crystal	symmetry	method	result
ordered Ba0.6Sr0.4	R-3m, rhombohedral	r2SCAN meta-GGA	avg. Bader vol. (Ba) 60.3 Å^3; avg. Bader vol. (Sr) 69.7 Å^3
C7H6BFO3	P-1, triclinic	r2SCAN+rVV10	avg. Bader vol. (C) 10.0 Å^3; avg. Bader vol. (H) 4.4 Å^3; avg. Bader vol. (B) 2.0 Å^3; avg. Bader vol. (O) 17.3 Å^3; avg. Bader vol. (F) 15.6 Å^3
In2AlF5	Cmcm, orthorhombic	r2SCAN+rVV10	avg. Bader vol. (In) 29.5 Å^3; avg. Bader vol. (Al) 3.0 Å^3; avg. Bader vol. (F) 14.6 Å^3
TiV2Se6	C2/m	r2SCAN+rVV10	avg. Bader vol. (Ti) 9.3 Å^3; avg. Bader vol. (V) 9.8 Å^3; avg. Bader vol. (Se) 27.4 Å^3
C6H4Au2Cl6N2S2	C2/c, monoclinic	r2SCAN+rVV10	avg. Bader vol. (Au) 19.2 Å^3; avg. Bader vol. (C) 10.8 Å^3; avg. Bader vol. (N) 11.2 Å^3; avg. Bader vol. (H) 5.2 Å^3; avg. Bader vol. (S) 24.3 Å^3; avg. Bader vol. (Cl) 30.5 Å^3
Mg3Ir2Ga	Fd-3m, cubic	r2SCAN meta-GGA	avg. Bader vol. (Mg) 6.7 Å^3; avg. Bader vol. (Ir) 34.1 Å^3; avg. Bader vol. (Ga) 12.5 Å^3
CaMg2TeO6	R3, rhombohedral	r2SCAN meta-GGA	avg. Bader vol. (Ca) 11.4 Å^3; avg. Bader vol. (Mg) 4.8 Å^3; avg. Bader vol. (Te) 8.7 Å^3; avg. Bader vol. (O) 14.5 Å^3
K2CoV2O7	P-42_1m, tetragonal	r2SCAN+U	avg. Bader vol. (K) 20.0 Å^3; avg. Bader vol. (Co) 11.9 Å^3; avg. Bader vol. (V) 7.7 Å^3; avg. Bader vol. (O) 18.2 Å^3
Mg2Al2S5	P-3m1	r2SCAN+rVV10	avg. Bader vol. (Mg) 5.5 Å^3; avg. Bader vol. (Al) 5.4 Å^3; avg. Bader vol. (S) 31.4 Å^3
Zr2GaSb3	P-4m2, tetragonal	r2SCAN meta-GGA	avg. Bader vol. (Zr) 15.5 Å^3; avg. Bader vol. (Ga) 19.1 Å^3; avg. Bader vol. (Sb) 28.4 Å^3
TiZn3Ga3	R-3m, rhombohedral	r2SCAN meta-GGA	avg. Bader vol. (Ti) 10.8 Å^3; avg. Bader vol. (Zn) 16.8 Å^3; avg. Bader vol. (Ga) 18.1 Å^3
Cs4Na3CeF12	Im-3m, cubic	r2SCAN meta-GGA	avg. Bader vol. (Cs) 33.4 Å^3; avg. Bader vol. (Na) 8.1 Å^3; avg. Bader vol. (Ce) 14.9 Å^3; avg. Bader vol. (F) 16.7 Å^3
Ta4SiSb2	I4/mcm, tetragonal	r2SCAN meta-GGA	avg. Bader vol. (Ta) 16.1 Å^3; avg. Bader vol. (Si) 14.7 Å^3; avg. Bader vol. (Sb) 26.6 Å^3
Li4Sr3Ge2N6	C2/m, monoclinic	r2SCAN meta-GGA	avg. Bader vol. (Li) 3.1 Å^3; avg. Bader vol. (Sr) 17.3 Å^3; avg. Bader vol. (Ge) 9.7 Å^3; avg. Bader vol. (N) 18.3 Å^3
KNaCuF6	P312, trigonal	r2SCAN meta-GGA	avg. Bader vol. (K) 20.5 Å^3; avg. Bader vol. (Na) 8.2 Å^3; avg. Bader vol. (Cu) 6.3 Å^3; avg. Bader vol. (F) 16.6 Å^3
PdInBi	Cmcm, orthorhombic	r2SCAN+rVV10	avg. Bader vol. (Pd) 18.7 Å^3; avg. Bader vol. (In) 18.7 Å^3; avg. Bader vol. (Bi) 32.2 Å^3
BaMg6In2	P4/mmm, tetragonal	r2SCAN meta-GGA	avg. Bader vol. (Ba) 30.4 Å^3; avg. Bader vol. (Mg) 18.5 Å^3; avg. Bader vol. (In) 49.5 Å^3
Co4ZnGa5	P4/mmm	r2SCAN meta-GGA	avg. Bader vol. (Co) 12.1 Å^3; avg. Bader vol. (Zn) 13.5 Å^3; avg. Bader vol. (Ga) 12.3 Å^3
FePt4Ag	P4/mmm, tetragonal	r2SCAN meta-GGA	avg. Bader vol. (Fe) 9.7 Å^3; avg. Bader vol. (Pt) 16.6 Å^3; avg. Bader vol. (Ag) 14.5 Å^3
PtZnGa2	Cmcm, orthorhombic	r2SCAN meta-GGA	avg. Bader vol. (Pt) 21.6 Å^3; avg. Bader vol. (Zn) 13.6 Å^3; avg. Bader vol. (Ga) 14.7 Å^3
CrPd12Sn3	P4/mmm, tetragonal	r2SCAN meta-GGA	avg. Bader vol. (Cr) 11.0 Å^3; avg. Bader vol. (Pd) 16.2 Å^3; avg. Bader vol. (Sn) 15.4 Å^3
EuRu2GeAs	I4mm, tetragonal	r2SCAN meta-GGA	avg. Bader vol. (Eu) 18.9 Å^3; avg. Bader vol. (Ru) 18.5 Å^3; avg. Bader vol. (Ge) 17.3 Å^3; avg. Bader vol. (As) 19.0 Å^3
Y3NiAu	C2/m, monoclinic	r2SCAN meta-GGA	avg. Bader vol. (Y) 19.4 Å^3; avg. Bader vol. (Ni) 27.9 Å^3; avg. Bader vol. (Au) 35.4 Å^3
Ba6Pd2Pt	Pnnm, orthorhombic	r2SCAN meta-GGA	avg. Bader vol. (Ba) 44.0 Å^3; avg. Bader vol. (Pd) 47.1 Å^3; avg. Bader vol. (Pt) 45.7 Å^3